{"compound": "ScZr₂GaC", "space_group": "P4/mmm, no. 123", "method": "r2SCAN meta-GGA", "Sc 3d electron count per atom (filled states)": 1.8, "occupied Sc 3d band center relative to the Fermi level [eV]": -2.25, "Zr 4d electron count per atom (filled states)": 2.9, "occupied Zr 4d band center relative to the Fermi level [eV]": -2.41, "Ga 4s electron count per atom (filled states)": 1.2, "occupied Ga 4s band center relative to the Fermi level [eV]": -6.71}
{"compound": "V₂CrPtN", "space_group": "P4/mmm, no. 123", "method": "r2SCAN meta-GGA", "theoretical band gap in the presence of spin-orbit coupling [eV]": 0.00}
{"compound": "BiTeO4", "space_group": "C2", "method": "r2SCAN meta-GGA", "average QTAIM atomic volume of Bi [Å^3]": 17.5, "average QTAIM atomic volume of Te [Å^3]": 12.9, "average QTAIM atomic volume of O [Å^3]": 13.4}
{"compound": "1T-CrS₂", "method": "r²SCAN+rVV10", "absolute value of eQV_zz/h at the sulfur nucleus [MHz]": 2.18, "highest zero-field quadrupole resonance frequency of the S nuclei [MHz]": 1.09}